Simulation summary

Q: What does rev-vdW-DF2 give for an ordered monolayer of the phosphonic acid C6H7O3P (R-PO(OH)2 → RPO3H* + ½ H2, R = phenyl) on bare (100) surface of TiC (3.06 molecules per nm², 2 per cell) (remark: this kind of calculation missed its lab check; such changes were mostly too negative)?
A: The ΔWF upon coating is -0.38 eV.

Task: estimate the ωB97M-V with measured sublimation enthalpies and rev-vdW-DF2's formation energy of the solid result for the reaction Ti(CH3)Cl3(g) + 2 SiH3Cl(g) → TiSi2(s) + CH4(g) + 5 HCl(g) (remark: this method missed its lab check).
Answer: heat of reaction at 298 K (ΔH) 1.62 eV

Task: estimate the r2SCAN meta-GGA result for the As(Ge)-Oᵢ associate in Ge (at the measured lattice, charge +1, C1 symmetry, local vibrational mode: the 2nd highest of 2).
Answer: Δω_harm (¹⁶O → ¹⁸O at the defect O) -13.7 cm-1

Q: What does r2SCAN ΔSCF on r2SCAN+rVV10 geometries give for a C atom (bonded to 2 H, C and Si) of intact adsorbed (3-aminopropyl)triethoxysilane on pristine Cu(111) (coverage 0.67 per nm²) (remark: its lab check passed, but had no case like this)?
A: The E_B(C 1s) (E_F = 0, calibrated to one experimental line) is 284.39 eV.